Simulation summary

According to r²SCAN+rVV10, the band of the Si-O stretch of OH bonded to La and Si (mixed with the motion of the slab's own bonds; the higher in wavenumber of 2 such; one mode per cell) at the reacting site after the step La-O-H* + HfCl4 → La-O-HfCl3* + HCl (earlier: LaCp3 binds at O-H and loses Cp as CpH, then H2O replaces the grafted group's Cp with OH, releasing CpH (twice)) on α-cristobalite SiO2(101) with 4.9 single silanols per nm² (1.6 nm² cell) (remark: the product may have lower forms) has a mean internuclear distance r of the bonds taking part in the stretch of 1.622 Å, a Cartesian force constant of the bonded pair projected onto the bond axis of 25.8 eV/Å² and a share of the assigned vibration in the band of 58 %.